DFT results

| Formula | Space group | Case | Method | Remark | Result |
|---|---|---|---|---|---|
| substitutional N at the O site in amorphous InGaZnO<sub>4</sub> | - | O site originally coordinated by two Ga (1.88, 1.96 Å), Zn (2.08 Å) and In (2.28 Å), E<sub>F</sub> at the CBM, referenced to ½N<sub>2</sub> and ½O<sub>2</sub> | DD-PBE0 | a learned potential made the glass; not checked against measurements, and a related check on crystals missed; one site in one model; includes a lasting rearrangement of the glass | energy of formation for charge state +1 5.61 eV |
| α-Al<sub>2</sub>O<sub>3</sub> | - | lithium dopant on an aluminum site, spin magnetic moments of 0 and 1 μB in charge states 0 and -1, respectively | HSE | one vibration describes it poorly; such values missed their lab check | effective phonon frequency ħΩ for charge state 0 in the 0/-1 configuration coordinate diagram 109 meV; electron–phonon coupling strength (Huang–Rhys factor) in charge state -1, from the geometry of charge state 0 100; effective phonon frequency ħΩ for charge state -1 in the 0/-1 configuration coordinate diagram 51 meV |
| amorphous InGaZnO_x (In/Ga/Zn molar ratio 2/3/1) | - | O atom (bonded to 3 Ga at 1.84 to 1.97 Å), pristine structure from quench run 4 | LAK on r2SCAN geometries | such values missed their lab check; a learned potential made the glass | oxygen-17 quadrupolar coupling C_Q 4.96 MHz |
| GaSb | F-43m | under uniaxial tension along [100], all other stress components relaxed | r²SCAN | - | d(Ga–Sb) of the most stretched bond at tensile strain ε = 12.5% 2.725 angstrom; d(Ga–Sb) of the most stretched bond at tensile strain ε = 15% 2.742 angstrom; d(Ga–Sb) of the most stretched bond at tensile strain ε = 17.5% 2.762 angstrom; d(Ga–Sb) of the most stretched bond at tensile strain ε = 20% 2.782 angstrom; d(Ga–Sb) of the most stretched bond at tensile strain ε = 22.5% 2.800 angstrom; d(Ga–Sb) of the most stretched bond at tensile strain ε = 25% 2.818 angstrom |
| crystalline AlAs (F-43m) containing 6.25 Be_Al impurities per hundred Al sites (1.4×10²¹ cm⁻³) | - | regular array of uncharged dopant atoms, r2SCAN-optimized cell of the undoped host, site point group -43m | r²SCAN | not checked against measurements | mean bond distance between the beryllium atom and its first neighbours 2.316 angstrom; Be off-center displacement 0.00 angstrom; avg. NN bond length of the replaced host atom (undoped) 2.459 angstrom |
| cyclic C(CH<sub>3</sub>)N(CH<sub>3</sub>)SiHN(CH<sub>3</sub>) adsorbed on the Ni(111) surface | - | - | r2SCAN+rVV10//rev-vdW-DF2 | the same calculation in rev-vdW-DF2 missed its lab check; some starts fell apart, so it may be short-lived | reaction energy of formation from gaseous CH<sub>4</sub>, NH<sub>3</sub>, SiH<sub>4</sub> and H<sub>2</sub> 2.93 eV |
| NiSi | Pnma | self-supporting film (orientation (010), thickness 0.67 nm), 4 atomic planes, ordered array of 3.5 Cl adatoms per nm² on the upper surface | RPBE on rescaled r2SCAN geometries | not checked against measurements | chlorine adsorption energy ΔE<sub>ads</sub> per adatom (referenced to ½ Cl<sub>2</sub>, negative if favorable, without zero-point correction) -1.92 eV |
| reaction 10/3 Al(CH3CH(CH2)CH3)3(g) + RuCl4(g) → RuAl2(s) + 4/3 AlCl3(g) + 10 CH3C(CH2)CH3(g) + 5 H2(g) | - | - | optB88-vdW//rev-vdW-DF2 | this method missed its lab check, putting depositions too far uphill | electronic contribution to the reaction energy -0.69 eV; thermodynamic driving force as ΔG of reaction at 200 °C, each gas at 1 bar -10.40 eV; thermodynamic driving force as ΔG of reaction at 300 °C, each gas at 1 bar -12.11 eV; thermodynamic driving force as ΔG of reaction at 400 °C, each gas at 1 bar -13.84 eV |
| silicon (111) surface, initially bare with a (2×2) adatom and rest-atom structure, with 11.7 × 10¹⁴ Cl atoms/cm² adsorbed | - | removal of one surface atom as SiCl2(g), 1.53 nm² supercell | r2SCAN+rVV10 | not checked against measurements; a rebuilt layer, which a real surface needn't reach; an upper bound | removal energy of the most easily removed site found, with surface species providing any ligands 1.01 eV |
| cyclo[CH(O)CH2CH2CHCHCH2CH2CH] adsorbed on Rh(100) | - | - | optB88-vdW//rev-vdW-DF2 | the same calculation in rev-vdW-DF2 missed its lab check | formation energy relative to H<sub>2</sub>O(g), CH<sub>4</sub>(g) and H<sub>2</sub>(g) 6.43 eV |
| amorphous oxide of Ga and Zn in the atomic ratio 1:2 | - | Zn atom (bonded to 4 O; to 5 O without the defect; 2.71 Å from the defect) at interstitial H (charge +1; as a hydroxyl; nearest metals Ga at 2.3 Å, Zn at 2.4 Å, Ga at 2.4 Å, Ga at 2.6 Å and Zn at 2.7 Å) | HSE06 on r2SCAN geometries | such values missed their lab check; a learned potential made the glass | ⁶⁷Zn quadrupolar coupling constant C_Q 18.8 MHz |
| Si/Al(110) (single adatom) | - | - | transition-state theory on RPBE with r2SCAN+rVV10's prefactor | the same calculation in r2SCAN+rVV10 missed its lab check on barriers; the prefactor is assumed, and may be tenfold off | k<sub>ex</sub> per path, adatom ↔ surface atom (T = 25 °C) 0.076 s⁻¹; k<sub>ex</sub> per path, adatom ↔ surface atom (T = 100 °C) 44 s⁻¹; k<sub>ex</sub> per path, adatom ↔ surface atom (T = 250 °C) 62000 s⁻¹; k<sub>ex</sub> per path, adatom ↔ surface atom (T = 400 °C) 3.4e+06 s⁻¹ |